{"formula": "α-cristobalite SiO2(101) with 4.9 single silanols per nm²", "case": "band of the Si-O stretch of OH bonded to Si (mixed with the wag of SiH2 bonded to N and O; the lower in wavenumber of 2 such; 2 modes per cell) at the reacting site after the step O-SiMe3* + SiH2(NEt2)2 → O-SiH2(NEt2)* + SiMe3(NEt2) (earlier: SiMe3(NMe2) binds at O-H and loses NMe2 as HNMe2), 1.6 nm² cell", "xc": "r²SCAN+rVV10", "remark": "such values missed their lab check in r2SCAN+rVV10; the product may have lower forms", "ν̃_harm of the band's lowest-wavenumber component [cm⁻¹]": 908, "harmonic wave number of the uppermost mode in the band [cm⁻¹]": 913}